DFT results

With LDA, we obtain for Sc at the Ag position (Sc<sub>Ag</sub>) in chalcopyrite silver thiogallate (1 in every 16 substituted) (remark: doubtful: it includes the strain energy of another functional's geometry) an energy of substitution of -0.9 eV.
With rev-vdW-DF2, we obtain for the (001) surface plane of TaMoB (Cmcm) (thickness t = 4.7 Å) (remark: doubtful: it includes the strain energy of another functional's geometry) a γ<sub>surf</sub> of 3.8 J/m2.
Calculations on a (100)-oriented slab of Rb<sub>2</sub>NiSb<sub>2</sub> (~7 Å thick, indexed on the ordered crystal's axes, outermost Sb replaced by Bi) with PBEsol yield a nearest-neighbor distance averaged over all atoms of 2.888 Å, an out-of-plane distance between the outermost atoms of 6.002 Å and a shortest interatomic distance between a substituted site and the remainder of the film of 2.620 Å.
Calculations on Br at the S position (Br<sub>S</sub>) (site 3 of 7) in TaW<sub>3</sub>S<sub>7</sub>Te (P1) (1 in every 14 substituted) with LDA (remark: doubtful: it includes the strain energy of another functional's geometry) yield an energy of substitution of 0.1 eV.
With HSE06+D3(BJ), we obtain for a neutral Se interstitial in CaCu2Sb2O4Se2 (I4/mmm) (44-atom cell, from the pure elements) (remark: doubtful: it includes the strain energy of another functional's geometry) an energy of formation of 0.7 eV.
Calculations on a 2D sheet of HfSnS<sub>4</sub> (P2<sub>1</sub>/m) (layer number N = 1) with HSE12 yield an EA of 4.9 eV.
Calculations on a neutral Rh-on-La antisite defect (Rh<sub>La</sub>) (9-fold site) in La<sub>8</sub>RhGe<sub>5</sub> (I-4) (28-atom host supercell, chemical potentials taken from the elemental phases) with HSE06 (remark: doubtful: it includes the strain energy of another functional's geometry) yield an energy of formation of 1.6 eV.
Calculations on MoPt<sub>5</sub>Cu<sub>4</sub> (P4/mmm) with AM05 yield a DOS within ~0.2 eV of E<sub>F</sub> of 0.748 states/eV per atom.
With HSE03, we obtain for the (110) surface plane of GaVO<sub>4</sub> (gallium vanadate) (Cmcm) (thickness t = 13.8 Å) (remark: doubtful: it includes the strain energy of another functional's geometry) a γ<sub>surf</sub> of 2.1 J/m2.
With HSE06, we obtain for LaPdGeP (P4/nmm) (remark: doubtful: it includes the strain energy of another functional's geometry) a formation energy per atom of -1.1 eV atom⁻¹.
Calculations on ordered Ba<sub>0.25</sub>Sr<sub>0.5</sub>Ca<sub>0.25</sub>S (Cmmm) with LDA (remark: doubtful: it includes the strain energy of another functional's geometry) yield a ΔH<sub>mix</sub> relative to Sr<sub>3</sub>CaS<sub>4</sub> (Cmmm) and Ba<sub>3</sub>CaS<sub>4</sub> (Cmmm) of -2.668 meV atom⁻¹.
With HSE06, we obtain for vanadium at the Ge position in GeO<sub>2</sub> (germania) (I4/m) (x_V = 12.5%) (remark: doubtful) a theoretical largest gap near E<sub>F</sub> of 3.081 eV. When undoped GeO2 (rutile, P42/mnm) is measured, the optical gap is 5.35 eV (direct-allowed transition).